Calculated properties

[transition-state theory on optB88-vdW//r2SCAN+rVV10] pristine Mo(110), reaction [C4H7O]* + Mo(cht)(CO)3 → [C4H7O]Mo(cht)(CO)2* + CO (Mo(cht)(CO)3 = tricarbonyl(cycloheptatriene)molybdenum) at a full inhibitor layer of butanal (bound by butanal → C4H7O* + ½ H2; 5.9 per nm²), 1.54 nm² slab cell, gas phase at 10 Pa (remark: not checked against measurements; from a constrained structure, not a true saddle; with estimated vibrations): Arrhenius parameter Ea for the rate constant from the adsorbed state at 250 °C = 3.76 eV, log10 of the first-order rate constant for reaction of the adsorbed species, in s⁻¹, at 250 °C = -26.5, log10 of the fraction of impinging molecules that react at 250 °C = -38.6
[transition-state theory on r2SCAN+rVV10] pristine Ru(0001), reaction Hf(OtBu)4 → C16H35HfO4* + H* (by C-H scission; Hf(OtBu)4 = tetrakis(tert-butoxo)hafnium) at a full inhibitor layer of butanal (bound by butanal → C4H7O* + ½ H2; 3.8 per nm²), 1.57 nm² slab cell, gas phase at 10 Pa (remark: not checked against measurements; the inhibitors move aside, over an unknown barrier; with estimated vibrations): Arrhenius parameter Ea for the rate constant from the adsorbed state at 250 °C = 1.63 eV, log10 of the first-order pre-exponential factor for reaction of the adsorbed species in s⁻¹ at 250 °C = 11.4, log10 of the first-order rate constant for reaction of the adsorbed species, in s⁻¹, at 250 °C = -4.3, decadic logarithm of the reverse reaction rate constant, k in s⁻¹, at 250 °C = 12.1, log10 of the fraction of impinging molecules that react at 250 °C = -15.6
[transition-state theory on optB88-vdW//r2SCAN+rVV10] bare Cu(111), reaction RuO4 → RuO3* + O* at a full inhibitor layer of acetylacetone (enol) (bound by Hacac → C5H7O2* + ½ H2; 2.7 per nm²), less one molecule per cell,, 1.48 nm² cell, gas at 10 Pa (remark: not checked against measurements; with estimated vibrations): Arrhenius parameter Ea for the rate constant from the adsorbed state at 250 °C = 0.73 eV, log10 of the first-order rate constant for reaction of the adsorbed species, in s⁻¹, at 250 °C = 6.2, decadic logarithm of the reverse reaction rate constant, k in s⁻¹, at 250 °C = 11.9, log₁₀ of the forward reaction rate per surface site (s⁻¹) at 250 °C, back reaction ignored = 4.2
[transition-state theory on optB88-vdW//r2SCAN+rVV10] amorphous SiO2 with 4.1 OH per nm², reaction [C5H8O2]H* + RuO4 → [C5H8O2]ORuO2(OH)* at a full inhibitor layer of pivalic acid (bound by tBuCOOH + OH* → C5H9O2* + H2O; 2.8 per nm²), 1.45 nm² cell, gas at 10 Pa (remark: not checked against measurements; one patch of a glass that a learned potential made; the slab has a lower form; with estimated vibrations): Arrhenius parameter Ea for the rate constant from the adsorbed state at 250 °C = 1.42 eV, log10 of the first-order rate constant for reaction of the adsorbed species, in s⁻¹, at 250 °C = -1.5, decadic logarithm of the reverse reaction rate constant, k in s⁻¹, at 250 °C = -4.0, log10 of the fraction of impinging molecules that react at 250 °C = -11.4